First-principles data

At the r2SCAN+rVV10 level, CaCuP [P6_3/mmc] shows a volume of 18 Å3/atom.
According to r2SCAN+U+rVV10, without spin-orbit coupling, at 300 K, double perovskite Sr2NiMoO6 [I4/m] has a m*_DOS,e of 5.77 m_0 and a density of states effective mass of holes mdh of 5.61 m_0.
According to HSE06, BaCu2O2 [I4_1/amd] has a calculated E_gap of 2.6 eV.
According to r²SCAN, the (110) surface of Li2GeN2 [I-42d] has a surface energy γ of 1.4 J m⁻².
According to rev-vdW-DF2, BiSbTeSe2 [R3m] has a net magnetic moment μ of 0.0 Bohr magnetons per atom.
At the r2SCAN+rVV10 level, Tb5Se4 [R-3m] shows a shear modulus of elasticity of 31 GPa and an E-modulus of 82 GPa.
At the HSE06 level, NaTlBaO3 [C2/c] shows a calculated E_gap of 2.4 eV.
According to r²SCAN, Ti20Ga15Ge25F [C2] (treated as non-magnetic) has a volume of 16 Å3/atom.
At the r²SCAN level, an Ag8Se(301) slab [I4/mmm] shows a workfunction of 4.5 eV.
At the r²SCAN level, AgAuSe [Cmcm] shows a bulk modulus B0 of 35 GPa.
At the r²SCAN level, Mg2InN [P6_3/mmc] shows a volume of 17 Å3/atom.
According to HSE06, LiAlO2 [I-42d] has a calculated E_gap of 7.0 eV.